First-principles data

Task: estimate the LAK ΔSCF on r²SCAN geometries result for a Ga atom (neighbours O at 1.84, 1.86, 1.86 and 1.88 Å; nearest metal In at 3.01 Å) in amorphous InGaZnO4 generated with a cooling rate of 270 K/ps (quenched, defect-free, sample ID 1) (remark: not checked against measurements; a learned potential made the glass).
Answer: core-level Ga 2p binding-energy shift (relative to its element's mean in the defect-free film) -0.04 eV